1. Ta(110) bearing 3.3 terrace F per nm², etch step *TaF3 + *F → TaF4(g) (the Ta is an adatom, and takes F from the terrace), 1.23 nm² cell: r2SCAN+rVV10 net Bader charge on the reacting F atom at the saddle point -0.73 e